{"formula": "CuRuTi2", "sg": "P4/mmm", "xc": "PBEsol", "lattice constant a [Å]": 3.054, "lattice constant c [Å]": 6.021, "density [g/cm³]": 7.699, "mean distance to the nearest neighbour [Å]": 2.630}
{"formula": "NaNCO", "sg": "R3m", "case": "+1% biaxial strain in the (0001) plane", "measured": "unstrained NaNCO (F5_1 type, R3m): density = 1.937 g/cm³; unstrained NaNCO (R3m): a = 3.576, c = 15.1 Å", "xc": "r2SCAN", "lattice constant a [Å]": 3.597, "lattice constant c [Å]": 15.00, "density [g/cm³]": 1.927, "mean distance to the nearest neighbour [Å]": 1.506, "shortest distance from N to its first shell of neighbours [Å]": 1.186, "longest distance from N to its first shell of neighbours [Å]": 1.186}